We ran vdW-DF2 on Mg6ZrO8 [Fm-3m] and found that its volume is 11.1 Å³ per atom. When triclinic Hf3Ca3Sb2P4 [P-1, No. 2] is calculated with HSE06, the theoretical band gap is 0.00 eV.